{"formula": "Si₂₇C₁₈O₄₅H₅₄ model of organosilicate glass (SiCOH) with a methyl-to-silicon ratio of 2:3", "case": "reaction Si-CH3 + CH3OH → Si-OCH3 + CH4 of one molecule with one Si-CH3 bond, scission of a representative 1.85 Å bond, with 3 O and 1 C around the attacked silicon and 3 H and 1 Si around the leaving carbon, whose other bonds lie 111°, 111° and 111° from it", "xc": "r²SCAN+rVV10", "remark": "the glass is a bond-switching model", "zero-point correction to the energy of the molecule beside the bond before it reacts (relative to the free gas and the empty glass) [eV]": 0.08, "zero-point correction to the transition-state energy (relative to the free gas and the empty glass) [eV]": -0.06, "zero-point correction to the reaction energy (from the free gas and the empty glass, with the by-product removed to the gas) [eV]": -0.02}